First-principles data

We ran PBEsol+U on WTi3O8 (Cm) (-1.6% biaxial strain in the (001) plane) and found that its density of states within about 0.4 eV of the Fermi level is 0.198 states/eV per atom.
When the niobium tungsten titanium selenide NbWTi2Se8 (#156) (at 6 GPa) is calculated with GFN1-xTB (tight binding), the density of states within about 0.4 eV of the Fermi level is 0.829 states/eV per atom.
We ran PBE on the titanium vanadium niobium oxide TiV2NbO8 (#12) (+2.4% biaxial strain in the (010) plane, other dimensions held) and found that its density of states within about 0.4 eV of the Fermi level is 0.466 states/eV per atom, its spin polarisation near the Fermi level is 91.97 %, its largest spin moment on one atom is 1.376 μB, its energy relative to the unstrained cell is 14.70 meV/atom and its mean in-plane stress, positive in tension is 9.036 GPa.
We ran LDA on the magnesium manganese arsenide Mg7MnAs4 (#111) and found that its density of states within about 0.4 eV of the Fermi level is 0.457 states/eV per atom, its spin polarisation near the Fermi level is -21.04 % and its largest spin moment on one atom is 3.804 μB.
When Nb8CN7 (#12) (+1% uniaxial strain along [100]) is calculated with r2SCAN, the density of states within about 0.4 eV of the Fermi level is 0.267 states/eV per atom, the energy relative to the unstrained cell is 1.564 meV/atom and the uniaxial stress, positive in tension is 4.815 GPa.
We ran PBE on the Eu-Sn compound EuSn3 (#123) and found that its density of states within about 0.4 eV of the Fermi level is 0.392 states/eV per atom and its largest spin moment on one atom is 7.066 μB.
We ran LDA on the Fe-Co-Pt-Ni compound Fe6Co6PtNi (#99) (at 4 GPa) and found that its density of states within about 0.4 eV of the Fermi level is 0.999 states/eV per atom, its spin polarisation near the Fermi level is -57.82 % and its largest spin moment on one atom is 2.686 μB.
When the tantalum niobium oxide TaNbO4 (#113) (+1.5% shear strain between [001] and [100]) is calculated with PBE, the density of states within about 0.4 eV of the Fermi level is 0.457 states/eV per atom, the energy relative to the unstrained cell is 0.795 meV/atom and the shear stress is 1.406 GPa.